ordered Al0.5In0.5GaCuO4 (Pm); GGA-PBE; average DOS within approximately ±0.4 eV of the Fermi level 0.324 states/eV per atom; spin polarization P close to the Fermi level -59.77 %; largest local spin magnetic moment μ_spin 0.589 μB; formation energy referenced to the R3m phases of InGaCuO4 and AlGaCuO4 2.742 meV atom⁻¹
NbW2MoSi8 (Cmmm), Ga substituting for Si (next to 3 Nb, 5 Si and 2 W), 12.5% Ga; r2SCAN+rVV10; average DOS within approximately ±0.4 eV of the Fermi level 0.288 states/eV per atom
Hf3WO8 (P1); GGA-PBEsol (remark: doubtful); average DOS within approximately ±0.4 eV of the Fermi level 0.394 states/eV per atom
Al4CuRu (P4/mmm), neutral C interstitial (C_i), simulation box of 24 atoms; GGA-PBEsol; average DOS within approximately ±0.4 eV of the Fermi level 0.338 states/eV per atom
NbSi3C4 (P3m1); optB88-vdW; average DOS within approximately ±0.4 eV of the Fermi level 0.304 states/eV per atom
ordered Zr0.5Ti0.5Se2 (P2/m), at a (100) biaxial strain of +2.4%; LDA; average DOS within approximately ±0.4 eV of the Fermi level 0.247 states/eV per atom
ordered PtS0.5Se1.5 (P3m1), Se-site Br (BrSe) (site 1 of 3), substitution level 1/12; optB88-vdW; average DOS within approximately ±0.4 eV of the Fermi level 0.288 states/eV per atom
Mg5Al3 (Amm2), Zn substituting for Al (site 2 of 3), 1 in 24; PBE+D3(BJ); average DOS within approximately ±0.4 eV of the Fermi level 0.407 states/eV per atom
Cu2NF (P-4m2), N-site C (CN), doped with 25% carbon; GGA-PBE; average DOS within approximately ±0.4 eV of the Fermi level 0.313 states/eV per atom
TaNb2Al9 (Immm), neutral H interstitial, 36-atom cell; GGA-PBEsol (remark: doubtful: the average over energy may be far from the value at the Fermi level itself, and can even change the other way); average DOS within approximately ±0.4 eV of the Fermi level 0.185 states/eV per atom
Al4N2SbP (Pm); GGA-PBEsol; average DOS within approximately ±0.4 eV of the Fermi level 0.122 states/eV per atom
B2PN (P4/mmm); GFN1-xTB (tight binding); average DOS within approximately ±0.4 eV of the Fermi level 0.395 states/eV per atom; highest phonon frequency at q = 0 for the cell used in the calculation 734.0 cm-1